Computed values

| formula | system | method | remark | result |
|---|---|---|---|---|
| a-InGaZnO (In:Ga:Zn = 3:1:2) | Zn atom (bonded to 4 O at 1.90 to 2.07 Å), defect-free, melt-quenched sample 7 | r²SCAN with semicore states | such values missed their lab check; a learned potential made the glass | C_Q (e²qQ/h) of ⁶⁷Zn 10.7 MHz |
| amorphous In-Zn oxide (In:Zn = 1:3) | Zn atom (bonded to 3 O; to 4 O without the defect; 2.51 Å from the defect) at an O vacancy holding two H (charge +2; as one H on metal and a hydroxyl; the missing O was bonded to 1 In and 3 Zn; nearest metals Zn at 1.9 Å, Zn at 1.9 Å, In at 2.4 Å, Zn at 2.5 Å and Zn at 3.0 Å) | LAK on r²SCAN geometries | such values missed their lab check; a learned potential made the glass | C_Q (e²qQ/h) of ⁶⁷Zn 49.3 MHz |
| a-InGaZnO4 (cooling rate 270 K/ps) | Zn atom (bonded to 4 O; 3.87 Å from the defect) at an O vacancy holding one H (charge -1; as H on metal; the missing O was bonded to 1 In, 1 Ga and 2 Zn; nearest metals Zn at 1.8 Å, In at 2.0 Å, Ga at 2.2 Å, Zn at 2.3 Å and In at 3.4 Å) | r2SCAN | such values missed their lab check; a learned potential made the glass; it may ionize in a larger cell; metals trap two of the electrons, and in HSE06 such forms are almost never as stable as charge +1; includes a lasting rearrangement of the glass | C_Q (e²qQ/h) of ⁶⁷Zn 18.4 MHz; quadrupolar asymmetry parameter ηQ 0.04 |
| a-InGaZnO (In:Ga:Zn = 1:1:4) | Zn atom (bonded to 5 O; to 6 O without the defect; 3.30 Å from the defect) at an O vacancy (charge +2; the missing O was bonded to 1 In and 3 Zn; nearest metals Zn at 2.0 Å, Zn at 2.3 Å, In at 2.4 Å, Zn at 2.6 Å and Zn at 3.3 Å) | LAK on r²SCAN geometries | such values missed their lab check; a learned potential made the glass | C_Q (e²qQ/h) of ⁶⁷Zn 17.1 MHz |
| a-InGaZnO (In:Ga:Zn = 10:1:1) | Zn atom (bonded to 5 O at 1.99 to 2.18 Å), defect-free, melt-quenched sample 4 | HSE06 on r²SCAN geometries | such values missed their lab check; a learned potential made the glass; the sign means little, as η is near 1 | C_Q (e²qQ/h) of ⁶⁷Zn -19.6 MHz |
| amorphous In-Ga-Zn oxide (In:Ga:Zn = 4:2:3) | Zn atom (bonded to 5 O; 3.77 Å from the defect) at an O vacancy (charge +2; the missing O was bonded to 2 In and 2 Zn; nearest metals In at 2.2 Å, Zn at 2.3 Å, Zn at 2.4 Å, In at 2.5 Å and In at 3.4 Å) | HSE06 on r²SCAN geometries | such values missed their lab check; a learned potential made the glass; the sign means little, as η is near 1 | C_Q (e²qQ/h) of ⁶⁷Zn -13.2 MHz |
| indium zinc oxide (amorphous, 1 In per 5 Zn) | Zn atom (bonded to 4 O at 1.97 to 2.01 Å), defect-free, melt-quenched sample 2 | LAK on r²SCAN geometries | such values missed their lab check; a learned potential made the glass | C_Q (e²qQ/h) of ⁶⁷Zn -17.2 MHz |
| a-InGaZnO (In:Ga:Zn = 5:1:3) | Zn atom (bonded to 4 O at 1.93 to 2.09 Å), defect-free, melt-quenched sample 2 | r2SCAN | such values missed their lab check; a learned potential made the glass | C_Q (e²qQ/h) of ⁶⁷Zn 23.7 MHz; quadrupolar asymmetry parameter ηQ 0.52 |